formula & space group & method & result \\
\hline
Zr2Co & I4/mcm & optB88-vdW & spin moment of Zr 0.00 μB; spin moment of Co 0.00 μB \\
C15 ZrZn2 & Fd-3m & r2SCANh & spin moment of Zr 0.69 μB \\